PBEsol+D3(BJ) gives ordered CdS$_{0.5}$Se$_{0.5}$ (P-6m2) (-1.2% biaxial strain in the (0001) plane) a calculated band gap of 0.27 eV.
SCAN predicts that Ta$_2$NbWC$_4$ (P-6m2) (-1% biaxial strain in the (0001) plane) has a calculated band gap of 0.00 eV.
optB88-vdW predicts that AuBr (P42/ncm) has a calculated band gap of 1.39 eV.
HSE06@PBE predicts that LiAgCO$_3$ (P2$_1$) (P21 order with 67% unlike pairs) has a calculated band gap of 3.41 eV.